With DFT-LDA, we obtain for As4S2Se2BrCl3 (Pm) (remark: doubtful: it includes the strain energy of another functional's geometry) an energy of mixing ΔE_mix (reference states: As2SSeBr2 and As2SSeCl2, both in space group P21/m) of 0.530 meV atom⁻¹.